{"compound": "Cd3Hg2Se2Te3 (010)", "space_group": "Cm", "system": "4.5 Å thick layer", "method": "r2SCAN meta-GGA", "calculated bandgap [eV]": 1.90}
{"compound": "Cu4In4S7Se", "space_group": "Imm2", "method": "HSE06 hybrid DFT", "calculated bandgap [eV]": 1.12}
{"compound": "CoNi2Pd (110)", "space_group": "P4/mmm", "system": "3.6 Å thick layer", "method": "HSE06 hybrid DFT", "calculated bandgap [eV]": 0.00}
{"compound": "IrPt3 (100)", "space_group": "P4/nmm", "system": "8.2 Å thick layer", "method": "HSEsol", "calculated bandgap [eV]": 0.00}
{"compound": "Au2BiCu2Sn3 (11-20)", "space_group": "P3m1", "system": "10.7 Å thick layer", "method": "r2SCAN+SOC", "calculated bandgap [eV]": 0.00}
{"compound": "Pt4W (110)", "space_group": "I4/m", "system": "8.8 Å thick layer", "method": "optB86b-vdW", "calculated bandgap [eV]": 0.00}
{"compound": "Pd3PtTe8 (10-10)", "space_group": "P-3m1", "system": "3.5 Å thick layer", "method": "DFT (PBEsol)", "calculated bandgap [eV]": 0.21}
{"compound": "GaAl4P2As3", "space_group": "I-4m2", "system": "(100) surface, 7.9 Å film", "method": "HSE06 hybrid DFT", "calculated bandgap [eV]": 1.85}